First-principles data

crystal, space group, case, measured, method, calculated lowest direct band-gap energy E_dir [eV]
tetragonal perovskite lead titanate, -, -, -, vdW-DF, 2.952
GeSi2O6, "C2, monoclinic", -, -, PBEsol, 4.507
Pb2AlNbO6, "P4/mmm, tetragonal", (001)-plane biaxial strain: +1.5%, -, GLLB-SC, 1.934
SnZnO2, -, 2D sheet, -, HSE06@PBE, 2.805
SrAl2ZrO6, "R32, rhombohedral", -, -, HSE06@PBE, 5.564
ReO3-type tungsten trioxide, -, +1.6% [001] uniaxial strain, "unstrained WO3 (P21/c): smallest direct gap = 3.5 eV (direct optical gap, photoelectrochemical)", WC, 1.449
Sc2BiO4Cl, P4/mmm, -, -, r2SCAN, 2.717
chalcopyrite zinc tin phosphide, "I-42d, tetragonal", -, band gap = 1.45 eV (chalcopyrite), PBE0@PBE, 2.218
ordered Mg0.6Zn0.4O, "R-3m, rhombohedral", +3% [0001] uniaxial strain, -, HSE06, 4.494
Li2NbBiO6, "R-3, rhombohedral", -, -, PBE, 1.532
ordered GaSe0.5S0.5, "P-3m1, trigonal", -, -, HSE06+D3(BJ)-ATM, 2.139
bismuth telluride, -, 2D sheet, -, PBEsol, 1.222